With harmonic transition-state theory on r2SCAN+rVV10//rev-vdW-DF2, we obtain for the reaction N2H4* → NH2NH* + H* on Mo(110) precovered with 1.7 (Cp) per nm² (1.75 nm² cell) (remark: the same calculation in rev-vdW-DF2 missed its lab check on clean surfaces' barriers) a log₁₀ of the forward rate constant kf (s⁻¹) at 200 °C of 9.6, a log₁₀ of the forward rate constant kf (s⁻¹) at 300 °C of 10.2, a log₁₀ of the forward rate constant kf (s⁻¹) at 400 °C of 10.6 and a log10 kb (s⁻¹ per site, unit coverages) at 300 °C of -2.9. Calculations on the reaction SiClF2* → SiF2* + Cl* on Si-terminated MnP-type RhSi(011) (axes b < a < c) with harmonic transition-state theory on RPBE//rev-vdW-DF2 (remark: no saddle was found on the path) yield a log₁₀ of the forward rate constant kf (s⁻¹) at 200 °C of 13.0, a log₁₀ of the forward rate constant kf (s⁻¹) at 300 °C of 13.1, a log₁₀ of the forward rate constant kf (s⁻¹) at 400 °C of 13.1 and a log10 kb (s⁻¹ per site, unit coverages) at 300 °C of 8.3. With harmonic transition-state theory on RPBE//rev-vdW-DF2, we obtain for the reaction HCl* + O* → OH* + Cl* on Si-terminated hexagonal MoSi2(10-11) a base-10 logarithm of the per-site forward rate constant in s⁻¹ at 200 °C and unit coverages of 6.6, a base-10 logarithm of the per-site forward rate constant in s⁻¹ at 300 °C and unit coverages of 7.4, a base-10 logarithm of the per-site forward rate constant in s⁻¹ at 400 °C and unit coverages of 7.9 and a log10 kb (s⁻¹ per site, unit coverages) at 300 °C of 2.5. With harmonic transition-state theory on r2SCAN+rVV10//rev-vdW-DF2, we obtain for the dissociation of adsorbed CHOH into adsorbed HCO and H on the Al/Ir-terminated IrAl(110) surface (remark: the same calculation in rev-vdW-DF2 missed its lab check on barriers) a log₁₀ of the forward rate constant kf (s⁻¹) at 200 °C of 9.9, a log₁₀ of the forward rate constant kf (s⁻¹) at 300 °C of 10.5, a log₁₀ of the forward rate constant kf (s⁻¹) at 400 °C of 10.9 and a log10 kb (s⁻¹ per site, unit coverages) at 300 °C of 3.5. Calculations on Rh(CH₂CHCH₂)(CO)* → Rh(CH₂CHCH₂)* + CO* on Al/Rh-terminated RhAl(110) with harmonic transition-state theory on RPBE//rev-vdW-DF2 yield a log₁₀ of the forward rate constant kf (s⁻¹) at 200 °C of 3.1, a log₁₀ of the forward rate constant kf (s⁻¹) at 300 °C of 4.7, a log₁₀ of the forward rate constant kf (s⁻¹) at 400 °C of 5.9 and a log10 kb (s⁻¹ per site, unit coverages) at 300 °C of 6.0. Calculations on cleavage of fluorine from surface-bound TiF₃, with TiF₂ and F both staying adsorbed, on Al₃Ti(110) terminated by aluminum with harmonic transition-state theory on RPBE//rev-vdW-DF2 yield a log₁₀ of the forward rate constant kf (s⁻¹) at 200 °C of 7.1, a log₁₀ of the forward rate constant kf (s⁻¹) at 300 °C of 8.1, a log₁₀ of the forward rate constant kf (s⁻¹) at 400 °C of 8.9 and a log10 kb (s⁻¹ per site, unit coverages) at 300 °C of 11.2. With harmonic transition-state theory on optB88-vdW//rev-vdW-DF2, we obtain for the reaction H2* → 2 H* on Al-terminated θ-CuAl2(001) precovered with 15.7 Al per nm² (A = 1.46 nm²) (remark: the same calculation in rev-vdW-DF2 missed its lab check on clean surfaces' barriers; a stray imaginary mode, so a lower structure may lie near; the surface itself rearranges) a log₁₀ of the forward rate constant kf (s⁻¹) at 200 °C of 2.4, a log₁₀ of the forward rate constant kf (s⁻¹) at 300 °C of 3.6 and a log₁₀ of the forward rate constant kf (s⁻¹) at 400 °C of 4.4. With harmonic transition-state theory on optB88-vdW//rev-vdW-DF2, we obtain for the reaction Al(iPr-amd)I* → Al(iPr-amd)* + I* on Al/Ni-terminated NiAl(110) (iPr-amd: N,N'-diisopropylacetamidinate) (remark: the same calculation in rev-vdW-DF2 missed its lab check on barriers; a bond is so stretched that an adsorbate may be little more than its pieces) a log₁₀ of the forward rate constant kf (s⁻¹) at 200 °C of 11.0, a log₁₀ of the forward rate constant kf (s⁻¹) at 300 °C of 11.2 and a log₁₀ of the forward rate constant kf (s⁻¹) at 400 °C of 11.3. With harmonic transition-state theory on rev-vdW-DF2, we obtain for *CH₃NH → *CH₂NH + *H over Cu(111) (remark: this method missed its lab check on barriers) a log₁₀ of the forward rate constant kf (s⁻¹) at 200 °C of 3.0, a log₁₀ of the forward rate constant kf (s⁻¹) at 300 °C of 4.8, a log₁₀ of the forward rate constant kf (s⁻¹) at 400 °C of 6.1 and a log10 kb (s⁻¹ per site, unit coverages) at 300 °C of 6.7. With harmonic transition-state theory on optB88-vdW//rev-vdW-DF2, we obtain for the reaction Al(N(CH3)2)(CH3)* → Al(CH3)* + N(CH3)2* on Al/Sc-terminated Al3Sc(111) (remark: the same calculation in rev-vdW-DF2 missed its lab check on barriers; the saddle has no imaginary mode on a rigid slab) a log₁₀ of the forward rate constant kf (s⁻¹) at 200 °C of 5.9, a log₁₀ of the forward rate constant kf (s⁻¹) at 300 °C of 7.3, a log₁₀ of the forward rate constant kf (s⁻¹) at 400 °C of 8.2 and a log10 kb (s⁻¹ per site, unit coverages) at 300 °C of 10.2. With harmonic transition-state theory on r2SCAN+rVV10//rev-vdW-DF2, we obtain for side-chain bond scission in cyclo[C(CH(CH₃)₂)CHCHC(CH₂)CHCH]* to form cyclo[C(C(CH₃)₂)CHCHC(CH₂)CHCH]* and H* on Ru(0001) (remark: the same calculation in rev-vdW-DF2 missed its lab check on barriers) a log₁₀ of the forward rate constant kf (s⁻¹) at 200 °C of 8.8, a log₁₀ of the forward rate constant kf (s⁻¹) at 300 °C of 9.5, a log₁₀ of the forward rate constant kf (s⁻¹) at 400 °C of 9.9 and a log10 kb (s⁻¹ per site, unit coverages) at 300 °C of 5.3. Calculations on the reaction of adsorbed TaNCl₃ with adsorbed H to form adsorbed TaNCl₂ and HCl on the N-terminated (10-11) surface of ε-TaN with harmonic transition-state theory on rev-vdW-DF2 (remark: this method missed its lab check on barriers; probably too high; only an estimate, as no saddle converged; a reactant or product has no intact minimum) yield a base-10 logarithm of the per-site forward rate constant in s⁻¹ at 200 °C and unit coverages of -17.4, a base-10 logarithm of the per-site forward rate constant in s⁻¹ at 300 °C and unit coverages of -11.7 and a base-10 logarithm of the per-site forward rate constant in s⁻¹ at 400 °C and unit coverages of -7.7. With harmonic transition-state theory on r2SCAN+rVV10//rev-vdW-DF2, we obtain for scission of AlFI* into AlI* and F* on γ-TiAl(110) terminated by Al (remark: the same calculation in rev-vdW-DF2 missed its lab check on barriers; the slab's lower magnetic state isn't used) a log₁₀ of the forward rate constant kf (s⁻¹) at 200 °C of 6.3, a log₁₀ of the forward rate constant kf (s⁻¹) at 300 °C of 7.5, a log₁₀ of the forward rate constant kf (s⁻¹) at 400 °C of 8.3 and a log10 kb (s⁻¹ per site, unit coverages) at 300 °C of 10.7. Calculations on cleavage of bromine from surface-bound TaBr₂, with TaBr and Br both staying adsorbed, on TaSi₂(10-12) terminated by silicon with harmonic transition-state theory on r2SCAN+rVV10//rev-vdW-DF2 (remark: the same calculation in rev-vdW-DF2 missed its lab check on barriers) yield a log₁₀ of the forward rate constant kf (s⁻¹) at 200 °C of 9.2, a log₁₀ of the forward rate constant kf (s⁻¹) at 300 °C of 9.8, a log₁₀ of the forward rate constant kf (s⁻¹) at 400 °C of 10.2 and a log10 kb (s⁻¹ per site, unit coverages) at 300 °C of 8.2. Calculations on the reaction SiICH3* → CH3* + SiI* on Si-terminated TiSi(210) (axes b < c < a) with harmonic transition-state theory on r2SCAN+rVV10//rev-vdW-DF2 (remark: the same calculation in rev-vdW-DF2 missed its lab check on barriers) yield a log₁₀ of the forward rate constant kf (s⁻¹) at 200 °C of -1.0, a log₁₀ of the forward rate constant kf (s⁻¹) at 300 °C of 1.5, a log₁₀ of the forward rate constant kf (s⁻¹) at 400 °C of 3.2 and a log10 kb (s⁻¹ per site, unit coverages) at 300 °C of 8.2. With harmonic transition-state theory on rev-vdW-DF2, we obtain for CH₃NH₂(a) → CH₃(a) + NH₂(a) at the Al-terminated RuAl(100) surface (remark: this method missed its lab check on barriers; the program warned about an electronic state) a log₁₀ of the forward rate constant kf (s⁻¹) at 200 °C of -4.2, a log₁₀ of the forward rate constant kf (s⁻¹) at 300 °C of -1.1 and a log₁₀ of the forward rate constant kf (s⁻¹) at 400 °C of 1.1. Calculations on the dissociation of adsorbed CH₂CC into adsorbed CHCC and H on the Al/Co-terminated CoAl(110) surface with harmonic transition-state theory on rev-vdW-DF2 (remark: this method missed its lab check on barriers) yield a log₁₀ of the forward rate constant kf (s⁻¹) at 200 °C of 4.7, a log₁₀ of the forward rate constant kf (s⁻¹) at 300 °C of 6.0, a log₁₀ of the forward rate constant kf (s⁻¹) at 400 °C of 6.9 and a log10 kb (s⁻¹ per site, unit coverages) at 300 °C of 5.7. Calculations on the dissociation of adsorbed RuH₂(PF₃)₄ into adsorbed RuH(PF₃)₄ and adsorbed H on the Ru/Si-terminated (110) surface of CsCl-type RuSi with harmonic transition-state theory on rev-vdW-DF2 (remark: this method missed its lab check on barriers) yield a log₁₀ of the forward rate constant kf (s⁻¹) at 200 °C of 10.2, a log₁₀ of the forward rate constant kf (s⁻¹) at 300 °C of 10.6, a log₁₀ of the forward rate constant kf (s⁻¹) at 400 °C of 11.0, a log10 kb (s⁻¹ per site, unit coverages) at 300 °C of 9.4 and a base-10 logarithm of the reactive sticking coefficient at 300 °C of -1.1. With harmonic transition-state theory on rev-vdW-DF2, we obtain for the decomposition of surface-bound CH₃CHCH₂ to surface-bound CH₂CHCH₂ and H on Rh(111) with 9.9 coadsorbed CO per nm² (A = 1.01 nm²) (remark: this method missed its lab check on clean surfaces' barriers) a log₁₀ of the forward rate constant kf (s⁻¹) at 200 °C of 10.6, a log₁₀ of the forward rate constant kf (s⁻¹) at 300 °C of 10.9, a log₁₀ of the forward rate constant kf (s⁻¹) at 400 °C of 11.2 and a log10 kb (s⁻¹ per site, unit coverages) at 300 °C of 8.8. With harmonic transition-state theory on optB88-vdW//rev-vdW-DF2, we obtain for the reaction Ni(EtCp)2* → Ni(EtCp)* + (EtCp)* on Si-terminated NiSi2(111) (remark: the same calculation in rev-vdW-DF2 missed its lab check on barriers; the path may rise further; only an estimate, as no saddle converged) a log₁₀ of the forward rate constant kf (s⁻¹) at 200 °C of 6.1, a log₁₀ of the forward rate constant kf (s⁻¹) at 300 °C of 7.3, a log₁₀ of the forward rate constant kf (s⁻¹) at 400 °C of 8.3, a log10 kb (s⁻¹ per site, unit coverages) at 300 °C of -9.4 and a base-10 logarithm of the reactive sticking coefficient at 300 °C of 0.0. Calculations on C₂H₆(ads) → 2 CH₃(ads) on CoSi₂(111) with Si termination with harmonic transition-state theory on RPBE//rev-vdW-DF2 (remark: only an estimate, as no saddle converged; the reactant is unbound in this method, so this means little) yield a log₁₀ of the forward rate constant kf (s⁻¹) at 200 °C of -11.9, a log₁₀ of the forward rate constant kf (s⁻¹) at 300 °C of -7.6 and a log₁₀ of the forward rate constant kf (s⁻¹) at 400 °C of -4.6. Calculations on the conversion of adsorbed Al(CH₃)₂BrCl and adsorbed TaBr₄ into adsorbed Ta(CH₃)Br₄ and adsorbed Al(CH₃)BrCl on Al-terminated Al₃Ta(110) with harmonic transition-state theory on RPBE//rev-vdW-DF2 (remark: only an estimate, as no saddle converged) yield a base-10 logarithm of the per-site forward rate constant in s⁻¹ at 200 °C and unit coverages of -13.8, a base-10 logarithm of the per-site forward rate constant in s⁻¹ at 300 °C and unit coverages of -9.3, a base-10 logarithm of the per-site forward rate constant in s⁻¹ at 400 °C and unit coverages of -6.1 and a log10 kb (s⁻¹ per site, unit coverages) at 300 °C of -2.5. With harmonic transition-state theory on r2SCAN+rVV10//rev-vdW-DF2, we obtain for the reaction CCHCHC* → CHCHC* + C* on Si-terminated C54-TiSi₂(111) (remark: the same calculation in rev-vdW-DF2 missed its lab check on barriers; the surface itself rearranges; a much lower path may exist) a log₁₀ of the forward rate constant kf (s⁻¹) at 200 °C of 0.7, a log₁₀ of the forward rate constant kf (s⁻¹) at 300 °C of 2.9, a log₁₀ of the forward rate constant kf (s⁻¹) at 400 °C of 4.5 and a log10 kb (s⁻¹ per site, unit coverages) at 300 °C of 1.7. With harmonic transition-state theory on optB88-vdW//rev-vdW-DF2, we obtain for the surface reaction SiN(CH₃)₂* + H* → HN(CH₃)₂* + Si* on the Ni/Si-terminated NiSi(111) surface (remark: the same calculation in rev-vdW-DF2 missed its lab check on barriers; the saddle is only one stage's, and another may be higher; a much lower path may exist; DFT didn't follow the whole path) a base-10 logarithm of the per-site forward rate constant in s⁻¹ at 200 °C and unit coverages of -4.2, a base-10 logarithm of the per-site forward rate constant in s⁻¹ at 300 °C and unit coverages of -1.0, a base-10 logarithm of the per-site forward rate constant in s⁻¹ at 400 °C and unit coverages of 1.3 and a log10 kb (s⁻¹ per site, unit coverages) at 300 °C of -1.0. With harmonic transition-state theory on r2SCAN+rVV10//rev-vdW-DF2, we obtain for the reaction cyclo[CH(O)CH2CH2CHCHCH2CH2CH]* → cyclo[CCH(O)CH2CH2CHCHCH2CH2]* + H* on Ir(111) (remark: the same calculation in rev-vdW-DF2 missed its lab check on barriers) a log₁₀ of the forward rate constant kf (s⁻¹) at 200 °C of 12.1, a log₁₀ of the forward rate constant kf (s⁻¹) at 300 °C of 12.3, a log₁₀ of the forward rate constant kf (s⁻¹) at 400 °C of 12.5 and a log10 kb (s⁻¹ per site, unit coverages) at 300 °C of 5.6. Calculations on the dissociation of adsorbed SiH₂I into adsorbed SiHI and H on the Co/Si-terminated CoSi(100) surface with harmonic transition-state theory on optB88-vdW//rev-vdW-DF2 (remark: the same calculation in rev-vdW-DF2 missed its lab check on barriers) yield a log₁₀ of the forward rate constant kf (s⁻¹) at 200 °C of 11.0, a log₁₀ of the forward rate constant kf (s⁻¹) at 300 °C of 11.4 and a log₁₀ of the forward rate constant kf (s⁻¹) at 400 °C of 11.7. Calculations on the reaction CH3CH(CH3)N* → CH3C(CH3)N* + H* on Ni(111) with harmonic transition-state theory on optB88-vdW//rev-vdW-DF2 (remark: the same calculation in rev-vdW-DF2 missed its lab check on barriers) yield a log₁₀ of the forward rate constant kf (s⁻¹) at 200 °C of 5.7, a log₁₀ of the forward rate constant kf (s⁻¹) at 300 °C of 7.0, a log₁₀ of the forward rate constant kf (s⁻¹) at 400 °C of 8.0 and a log10 kb (s⁻¹ per site, unit coverages) at 300 °C of 5.2. Calculations on NH* + O* → OH* + N* on an Si-terminated NbSi₂(10-12) slab with harmonic transition-state theory on optB88-vdW//rev-vdW-DF2 (remark: the same calculation in rev-vdW-DF2 missed its lab check on barriers; the surface itself rearranges) yield a base-10 logarithm of the per-site forward rate constant in s⁻¹ at 200 °C and unit coverages of 1.4, a base-10 logarithm of the per-site forward rate constant in s⁻¹ at 300 °C and unit coverages of 3.4, a base-10 logarithm of the per-site forward rate constant in s⁻¹ at 400 °C and unit coverages of 4.8 and a log10 kb (s⁻¹ per site, unit coverages) at 300 °C of 11.2. Calculations on the reaction SiBrN(CH3)2* → N(CH3)2* + SiBr* on Si-terminated tetragonal WSi2(112) with harmonic transition-state theory on rev-vdW-DF2 (remark: this method missed its lab check on barriers) yield a log₁₀ of the forward rate constant kf (s⁻¹) at 200 °C of 12.3, a log₁₀ of the forward rate constant kf (s⁻¹) at 300 °C of 12.5, a log₁₀ of the forward rate constant kf (s⁻¹) at 400 °C of 12.6 and a log10 kb (s⁻¹ per site, unit coverages) at 300 °C of 10.7. Calculations on Ti(HI)NI₃* → TiNI₃* + HI* on N/Ti-terminated TiN(100) with harmonic transition-state theory on r2SCAN+rVV10//rev-vdW-DF2 (remark: the same calculation in rev-vdW-DF2 missed its lab check on barriers; no saddle was found on the path) yield a log₁₀ of the forward rate constant kf (s⁻¹) at 200 °C of 11.5, a log₁₀ of the forward rate constant kf (s⁻¹) at 300 °C of 11.8, a log₁₀ of the forward rate constant kf (s⁻¹) at 400 °C of 12.1 and a log10 kb (s⁻¹ per site, unit coverages) at 300 °C of 10.9. With harmonic transition-state theory on optB88-vdW//rev-vdW-DF2, we obtain for the reaction CH3CH2CH3* → CH3CH2CH2* + H* on Si-terminated PtSi(011) (axes b < a < c) (remark: the same calculation in rev-vdW-DF2 missed its lab check on barriers) a log₁₀ of the forward rate constant kf (s⁻¹) at 200 °C of -1.3, a log₁₀ of the forward rate constant kf (s⁻¹) at 300 °C of 0.9, a log₁₀ of the forward rate constant kf (s⁻¹) at 400 °C of 2.5, a log10 kb (s⁻¹ per site, unit coverages) at 300 °C of -7.1 and a base-10 logarithm of the reactive sticking coefficient at 300 °C of -10.8. Calculations on the surface reaction MoO₂(NH)(ads) → MoO(OH)N(ads) on Mo/N-terminated β-Mo₂N(001) with harmonic transition-state theory on rev-vdW-DF2 (remark: this method missed its lab check on barriers) yield a log₁₀ of the forward rate constant kf (s⁻¹) at 200 °C of -4.7, a log₁₀ of the forward rate constant kf (s⁻¹) at 300 °C of -1.6, a log₁₀ of the forward rate constant kf (s⁻¹) at 400 °C of 0.5 and a log10 kr (s⁻¹) for the reverse reaction at 300 °C of 1.1.